Hf2ZrTaO8 [Amm2], -4.5% uniaxial strain along [010] / PBE (remark: doubtful: the average over energy may be far from the value at the Fermi level itself, and can even change the other way) / density of states within about 0.4 eV of the Fermi energy 0.318 states/eV per atom
T1-pentamolybdenum trisilicide / LDA / density of states within about 0.4 eV of the Fermi energy 0.895 states/eV per atom